First-principles data

When loss of one Cl atom from adsorbed SiCl<sub>2</sub>I<sub>2</sub> to the surface, forming SiClI<sub>2</sub>* and Cl*, on Si-terminated WSi<sub>2</sub>(112) in the tetragonal phase is calculated with RPBE//rev-vdW-DF2 (remark: further bonds break past the saddle), the saddle-point energy with respect to the gaseous reactant is 0.37 eV. When the reaction CC(C)O* → CCO* + C* on Ru(10-15) is calculated with rev-vdW-DF2 (remark: this method missed its lab check), the E<sub>a</sub> from the adsorbed reactant is 0.81 eV. We ran rev-vdW-DF2 on a 4-atom Mo nucleus on F-covered α-Al<sub>2</sub>O<sub>3</sub>(0001) with an areal density of 15.3 bridging F atoms per nm² (no reaction with the surface) (remark: the same calculation in r2SCAN+rVV10 missed its lab check; the flat form isn't level) and found that its energy of the heaped or upright form less the flat-lying form is -0.37 eV. When the N-for-O substitution in amorphous In-Zn oxide with 1 In to every 3 Zn (on a fourfold-coordinated O site with Zn (1.95, 1.99, 2.04 Å) and In (2.08 Å) neighbors in the pristine host) is calculated with DFT (r2SCAN) (remark: a learned potential made the glass; not checked against measurements, and a related check on crystals missed; a single hole may be bound too weakly; one site in one model; may include the glass's own relaxation), the (+1/0) thermodynamic transition level below the conduction band edge is 0.40 eV, the (0/-1) thermodynamic transition level below the conduction band edge is 0.33 eV, the (+1/0) thermodynamic transition level above the valence band edge is 0.56 eV and the (0/-1) thermodynamic transition level above the valence band edge is 0.64 eV.